DFT results

## cubic perovskite strontium hafnium oxide
r²SCAN + SOC results
conduction spin splitting coefficient α: 0.00 eV Å